DFT results

When trigonal Y2CH2 in P-3m1 is calculated with r²SCAN + SOC (remark: The undoped crystal's own electrons and holes change the coefficient by 10 μV/K or more up to 10²⁰ per cm³ at 300 K, up to 10²⁰ at 600 K and up to 10²⁰ at 900 K, and the second set's often at heavier doping and lower temperature too. Those values, of which some even have their sign reversed, hang on the overlap, and on giving electrons and holes the same relaxation time. r2SCAN can close a real gap. HSE06 gives these bands no gap), the undoped a-axis Seebeck coefficient at room temperature is -24 uV/K, the undoped a-axis Seebeck coefficient at 600 K is -33 uV/K, the undoped a-axis Seebeck coefficient at 900 K is -35 uV/K, the undoped c-axis Seebeck coefficient at room temperature is -32 uV/K, the undoped c-axis Seebeck coefficient at 600 K is -49 uV/K and the undoped c-axis Seebeck coefficient at 900 K is -59 uV/K. When monoclinic Ba2ZnBiAs in P21/m is calculated with HSE06 + SOC, the thermopower S (undoped, T = 300 K) is 473 uV/K, the thermopower S (undoped, T = 600 K) is 212 uV/K and the thermopower S (undoped, T = 900 K) is 130 uV/K.